copper (Fm-3m, No. 225), platinum impurity atom on the (111) facet, Pt adatom at an fcc hollow site on the terrace, unreconstructed vicinal (557) surface, A-type steps, terrace width 12.4 Å, one Pt per 7.6 Å of step length
functional: DFT (PBEsol)
height above the unrelaxed terrace: 1.80 Å
shortest Pt-Cu distance: 2.40 Å